Calculated properties

reaction Ru(Me-amd)2(CO)2* → Ru(Me-amd)(CO)2* + Me-amd* on Ru(0001) precovered with 5.7 NH per nm², 1.59 nm² cell, Me-amd: N,N'-dimethylacetamidinate / harmonic transition-state theory on RPBE//rev-vdW-DF2 (remark: may be too fast, as any rise to the separated fragments isn't counted; the reactant is unbound in this method, so this means little) / log10 k_fwd (s⁻¹) at 200 °C 7.4 / log10 k_fwd (s⁻¹) at 300 °C 8.4 / log10 k_fwd (s⁻¹) at 400 °C 9.2
theta-alumina, pair made of a gallium-on-aluminum substitution and an oxygen-site vacancy, charge -1, spin 1/2, on the Al site with 4 O at a mean 1.77 Å and the O site with 3 Al at a mean 1.79 Å, about C1 symmetry, nucleus: Al with 5 O at 1.89 to 2.05 Å, with the most spin / HSE06 hybrid DFT / site spin magnetisation (Voronoi-cell integration) 0.280 electrons / PAW-sphere s spin population of the atom 0.069 electrons / spin-up minus spin-down p occupation in the atom's PAW sphere 0.053 electrons / d-projected spin magnetization within the atom's PAW sphere 0.010 electrons
reaction of adsorbed ZrBr4 with adsorbed AlI3 to adsorbed AlBrI3 and adsorbed ZrBr3 on Al-terminated D0₂₃-ZrAl3(110) / RPBE//rev-vdW-DF2 (remark: this method puts whole depositions too far uphill) / Δ_rE for separately adsorbed species 1.20 eV
a-In–Ga–Zn–O with cation ratio In:Ga:Zn = 3:1:1, O atom (bonded to 3 In and 1 Zn; 3.71 Å from the defect) at an O vacancy (charge +2; the missing O was bonded to 4 In; nearest metals In at 2.2 Å, In at 2.5 Å, In at 2.6 Å, In at 2.7 Å and In at 3.1 Å) / r2SCAN meta-GGA (remark: such values missed their lab check; a learned potential made the glass) / ¹⁷O C_Q -2.23 MHz / quadrupole asymmetry parameter η 0.23
monoclinic arsenic triselenide, iridium-on-arsenic substitution, on the 4e site with 3 Se neighbours at a mean 2.43 Å / DD-RSH-CAM / r_min(Ir–Se), charge state q = +2 2.43 Å / displacement of Ir from the lattice site in charge state +2 0.92 Å / r_min(Ir–Se), charge state q = +1 2.41 Å / displacement of Ir from the lattice site in charge state +1 0.81 Å / r_min(Ir–Se), charge state q = 0 2.42 Å / displacement of Ir from the lattice site in charge state 0 0.71 Å
orthorhombic dinickel silicide (Ni2Si) in Pnma, germanium hopping between interstitial positions, axes b < a < c / r2SCAN meta-GGA (remark: not checked against measurements) / energy barrier for migration parallel to [010] 1.14 eV / E_m (3D) 1.37 eV / solution energy at the highest saddle point, relative to bulk Ge 5.44 eV / relative energy of the true interstitial configuration, referenced to the most stable configuration with the atom on a host site 0.44 eV / diffusion barrier between interstitial sites, excluding paths that rest on a host atom's site 0.70 eV
amorphous InGaO_x (In/Ga = 2/1), O atom (bonded to 4 In; 3.54 Å from the defect) at interstitial H (charge -1; as a hydroxyl; nearest metals Ga at 2.3 Å, In at 2.4 Å, In at 2.5 Å, In at 2.7 Å and In at 2.8 Å) / r2SCAN meta-GGA (remark: such values missed their lab check; a learned potential made the glass; it may ionize in a larger cell; metals trap two of the electrons, and in HSE06 such forms are almost never as stable as charge +1) / ¹⁷O C_Q 1.62 MHz / quadrupole asymmetry parameter η 0.75
α-cristobalite SiO2(101) with 4.9 single silanols per nm², surface O atom (bonded to H and Si, and to Fe of the adsorbate; 0.1 Å above the adsorbate-free surface's top heavy atom) beside the adsorbed product of the step O-Fe(C5H5)* + H2S → O-Fe(SH)* + CpH (earlier: FeCp2 binds at O-H and loses Cp as CpH), coverage 0.61 per nm² / PBEsol ΔSCF on r2SCAN+rVV10 geometries (remark: its lab check passed, but had no case like this; the product may have lower forms) / E_B(O 1s) (adsorbate-free surface E_vac = 0, calibrated to one experimental line) 540.00 eV / oxygen 1s core-electron binding energy shift (ΔCEBE) from the same level in the substrate 2.05 eV
interstitial H in amorphous In2O3 (in cells of 150 atoms), charge -1, with H bonded to In at 1.78 Å, In at 1.99 Å, and 2.29 Å from the nearest O / r2SCAN meta-GGA (remark: a learned potential made the glass; this method's wavenumbers just missed their lab check) / largest harmonic wavenumber of the hydrogen vibrations 1644 cm-1 / Bader net charge on hydrogen -0.41 e
gas-phase reaction Hf(CH3O)I3 + CH3OH → Hf(CH3O)2I2 + HI / ωB97M-V//ωB97X-D3(BJ) (remark: this method missed its lab check on activation energies) / activation enthalpy at 298 K relative to the separated reactants on the singlet surface 3.8 kJ/mol
Hf(NH2)Br4(a) → HfBr4(a) + NH2(a), HfN(100), Hf/N termination / optB88-vdW//rev-vdW-DF2 (remark: the same calculation in rev-vdW-DF2 missed its lab check) / activation energy from the adsorbed reactant 1.04 eV
amorphous Ga-Zn oxide (Ga:Zn = 1:2), Zn atom (bonded to 3 O; to 4 O without the defect; 1.85 Å from the defect) at an O vacancy with one H 3.9 Å away (charge -1; as H on metal; the missing O was bonded to 1 Ga and 3 Zn; the metals nearest to the vacant site are Zn at 1.5 Å, Zn at 1.6 Å, Zn at 1.8 Å, Zn at 2.0 Å and Zn at 3.3 Å) / r2SCAN meta-GGA (remark: not checked against measurements; a learned potential made the glass; metals trap two of the electrons, and in HSE06 such forms are almost never as stable as charge +1; without the cell's charged background, about 0.2 eV higher per unit of positive charge; with the core hole its sign may differ) / initial-state Zn 1s core-level shift (CLS) from the mean Zn binding energy in the defect-free film 0.55 eV / initial-state chemical shift of the Zn 1s XPS binding energy from the same atom's defect-free value 0.80 eV
substitutional H impurity at a lattice site 3.0 Å beneath the (100) surface of Mo, H sits at the side of the vacancy, whose formation is included / r2SCAN+rVV10 on rescaled rev-vdW-DF2 geometries (remark: the same calculation in rev-vdW-DF2 missed its lab check on pure metals) / E_subst(H_Mo) relative to ½ H2(g) and Mo(s) 2.44 eV / segregation energy E_seg with respect to the same type of site at a depth of 4.6 Å (negative if this site is favoured) -0.68 eV
cubic Al1 Mo3 in Pm-3n, silicon-on-aluminum substitution, rich limits set by the pure elements or spontaneous vacancies, ignoring other compounds / PBEsol on r2SCAN geometries (remark: not checked against measurements) / dissolution energy of Si from bulk Si (Mo-rich) -1.48 eV / dissolution energy of Si from bulk Si (Al-rich) -0.53 eV
aqueous oxidation of the Si-Sb bond of SiF3-SbH2 (a cluster model of antimony-doped silicon) by peracetic acid, 3 further explicit waters, etchant at 1 mol/L, multistep oxidation / ωB97M-V/SMD//B3LYP-D4 (remark: this method missed its lab check; the change with temperature is unreliable) / effective activation Gibbs energy at 80 °C (maximum rise above the lowest preceding minimum, reactants included) 61.1 kJ/mol / log10 of the pseudo-first-order Eyring rate constant per bond in s⁻¹ at 80 °C and 1 mol/L etchant 3.8
TiBr4 adsorbed on the Al-terminated Al3Ti(110) surface pre-covered by 17.1 H nm⁻², 1.4 nm² cell / rev-vdW-DF2 (remark: this method missed its lab check on clean surfaces; the search may have missed a lower arrangement of the layer) / binding energy to the surface (negative if bound) -1.32 eV
monoclinic hafnium oxide in P21/c, osmium-on-hafnium substitution, charge -3, spin 1/2, about C1 symmetry, nucleus: Hf with 7 O at 2.06 to 2.32 Å and 1 Os at 2.62 Å, 2.62 Å from the atom with the most spin / HSE06 hybrid DFT (remark: hardly checked against measurements for such a metal; this charge is never the stable one; the isotropic part lacks core polarization) / ¹⁷⁷Hf isotropic hyperfine parameter a_iso -11.1 MHz / ¹⁷⁷Hf anisotropic hyperfine parameter b (A∥ = a + 2b) -0.81 MHz
ZnInGaO4 in R3m, Co on In's site, ordered model, charge +1, 1 unpaired electron, no free-carrier scattering, averaged over directions / PBEsol (partly with r2SCAN force constants) + T-matrix and Boltzmann transport (remark: the same calculation in r2SCAN missed its lab check on dopants that give free carriers; the defect's scattering is probably a little low; leaves out scattering by the defect's spin or reorientation; the change in the bonds probably reaches beyond the atoms calculated; the real, disordered material conducts heat much less well; sensitive to a small gap between the defect's levels) / lattice heat conductivity for 1 × 10¹⁷ defects per cubic centimetre at 300 K 22.7 W/(m K) / lattice thermal conductivity at 300 K for a defect concentration of 1 × 10¹⁸ cm⁻³ 22.7 W/(m K) / phononic thermal conductivity at 300 K with 1 × 10¹⁹ defects per cubic centimetre 22.4 W/(m K) / lattice thermal conductivity at 300 K for a defect concentration of 1 × 10²⁰ cm⁻³ 19.9 W/(m K) / phonon heat conductivity for 1 × 10²¹ defects per cubic centimeter at 300 K 12.5 W/(m K)
amorphous InGaO_x (In/Ga = 1/5), O atom (bonded to 1 In and 2 Ga at 1.82 to 2.13 Å), defect-free, quenched sample 3 / r2SCAN with semicore states (remark: such values missed their lab check; a learned potential made the glass) / ¹⁷O C_Q 5.41 MHz
a-In–Ga–Zn–O with cation ratio In:Ga:Zn = 1:3:6, O atom (bonded to 1 Ga and 3 Zn; 3.20 Å from the defect) at an O vacancy with one H 3.6 Å away (charge -1; as H on metal; the missing O was bonded to 4 Zn; the metals nearest to the vacant site are Zn at 1.6 Å, In at 1.6 Å, Zn at 1.9 Å, Zn at 3.3 Å and Zn at 3.5 Å) / r2SCAN meta-GGA (remark: such values missed their lab check; a learned potential made the glass; metals trap two of the electrons, and in HSE06 such forms are almost never as stable as charge +1) / ¹⁷O C_Q 3.34 MHz / quadrupole asymmetry parameter η 0.61
amorphous InZnO_x (In/Zn = 5/1), In atom (bonded to 5 O; to 6 O without the defect; 2.63 Å from the defect) at an O vacancy (charge +2; the missing O was bonded to 3 In; nearest metals In at 2.5 Å, In at 2.6 Å, In at 2.6 Å, In at 3.4 Å and In at 3.4 Å) / LAK on r2SCAN geometries (remark: such values missed their lab check, which had only other elements; a learned potential made the glass) / quadrupole coupling constant C_Q of ¹¹⁵In 375 MHz
Si3N4(10-10) (β), bare then modified, 2 N ⟶ 3 O at 3.0 nm⁻², recoil ejection of Si from the surface, kick along the outward normal to the Si atom, which has 1 Si-N and 3 Si-O bonds to the surface and lies 1.04 Å below the highest atom, 1.32 nm² cell at 0 K / r2SCAN molecular dynamics (remark: not checked against measurements; it probably has to squeeze past another atom) / critical recoil energy 21.2 eV / ratio of the recoil energy threshold to the removal energy with atoms held fixed 1.15
oxygen vacancy with an added hydrogen atom near the interface of SiO2 deposited on the polar faces of GaN, 1.4 Å into the amorphous SiO2 from interface 2, the N face, (000-1), of GaN against SiO2 / r2SCAN meta-GGA (remark: one site in one model; a metastable level in HSE06; the passivant doesn't stay bonded at the defect; a nearby site is lower; a lower state of another sort isn't counted; includes a wider rearrangement of the stack; the same calculation in HSE06 missed its lab check) / thermodynamic charge transition level ε(+3/+2) referenced to the GaN valence band maximum 2.01 eV
pre-reactive complex for gas-phase ligand exchange between GaF3 and GeH4 to form GaHF2 and GeH3F, singlet / ωB97M-V//ωB97X-D3(BJ) (remark: not checked against measurements) / enthalpy change from the free reactants at 298 K -31.8 kJ/mol